First-principles data

Nb(CH3)3Cl2* + H* → Nb(CH3)2Cl2* + CH4* step on Si-terminated NbSi2(10-12) bearing a H precoverage of 9.8 atoms per nm², supercell area of 1.53 nm² | rev-vdW-DF2 (remark: the layer rearranges into a higher form than its reference, and a lower one may exist) | d_TS(Nb-C), breaking bond 2.47 angstrom | C-H bond length in the transition state (forming bond) 1.69 angstrom | magnitude of the TS imaginary frequency with the slab atoms held fixed 680 cm⁻¹ | Bader charge on the adsorbate in the transition state (net) -1.13 e | ZPE difference between transition state and initial state -0.02 eV